compound  system  functional  remark  ¹¹⁵In quadrupolar coupling constant C_Q [MHz]  quadrupolar asymmetry
a-InGaZnO<sub>4</sub> obtained at a quenching rate of 270 K ps⁻¹  In atom (bonded to 6 O; 3.46 Å from the defect) at interstitial H (charge -1; as H on metal; nearest metals Zn at 1.7 Å, Zn at 1.7 Å, Zn at 2.4 Å, Zn at 2.5 Å and Zn at 3.0 Å)  r2SCAN meta-GGA  such values missed their lab check, which had only other elements; a learned potential made the glass; usually not the lowest form at this charge  -202  0.59